Computed values

Crystal, Space group, System, Functional, Remark, Result
cubic In₃AlP₄, P4̄3m, uniaxially strained by -2% along [111], PBEsol, -, energy difference ΔE with respect to the unstrained lattice 3.442 meV per atom; stress along the uniaxial loading direction (positive for tension) -2.277 GPa
trigonal Ti₂Hf₂P, P3̄m1, -, PBEsol, -, elastic tensor component C44 58.43 GPa; Hill-averaged Poisson ratio 0.385; longitudinal wave velocity of the polycrystalline aggregate 4.195 km/s; transverse elastic wave velocity in the polycrystal 1.816 km/s; Debye temperature (elastic) 230.7 K
trigonal GaBNP, P3m1, -2.4% (0001) biaxial strain, PBEsol, -, volume 11 Å³ per atom
rhombohedral NiZrSi₄, R3̄m, -, PBEsol, -, resistivity ρ at 300 K 27 μΩ cm
hexagonal Zn₄AuZr, P6/mmm, "+1.6% equibiaxial strain in (112̄0), other strain components zero", PBEsol, -, lowest Γ-point phonon frequency excluding acoustic modes (imaginary reported as negative) 65.13 cm⁻¹
monoclinic FeReMn₂B₄, Pm, -, PBEsol, -, "energy of mixing ΔE_mix (reference states: Mn₃FeB₄ and Re₃FeB₄, both in space group Pm) -2.426 meV per atom; Hill-averaged Poisson ratio 0.268; longitudinal wave velocity of the polycrystalline aggregate 7.347 km/s; transverse elastic wave velocity in the polycrystal 4.138 km/s; Debye temperature (elastic) 670.9 K"
rhombohedral NbZrC₂, R3̄m, -, PBEsol, -, volume 12 Å³ per atom
orthorhombic Cd₂BeS₂Se, Imm2, -, HSE06, -, calculated energy gap 2.3 eV
rhombohedral AlYO₃, R3̄c, -, HSE06, -, calculated energy gap 6.8 eV
Cu3Au-type Pt₃V, -, -, BEEF-vdW, without LO-TO splitting, highest optical phonon frequency at Γ 171 cm⁻¹
hexagonal RbScO₂, P6₃/mmc, -, r2SCAN, -, formation energy from the elements -2.7 eV per atom
tetragonal Cu₂PdCoN, P4/mmm, -, r2SCAN, "doubtful: the run may have ended in a false, metastable or unconverged electronic or spin state", D(E) averaged from about 0.2 eV below to about 0.2 eV above EF 0.337 states/eV per atom; DOS spin polarization near EF -61.48 %; maximum atom-resolved spin moment 1.646 Bohr magnetons
Zn2Cd3SeS4, Cm, -, PBEsol, -, electron effective mass 0.12 m0
BeZnS2, Pmn21, -, HSE06+BSE, -, refractive index at λ = 589 nm from the Bethe–Salpeter equation 2.453
SrRuIrSi2, I-4m2, -, HSE06, -, D(E) averaged from about 0.2 eV below to about 0.2 eV above EF 0.347 states/eV per atom
triclinic GaAlP₂Te₆Se₂, P1, -, PBEsol+D3(BJ)+SOC, doubtful: it includes the strain energy of another functional's geometry, "energy of mixing ΔE_mix (reference states: AlPTe₃Se and GaPTe₃Se, both in space group P1) 0.046 meV per atom"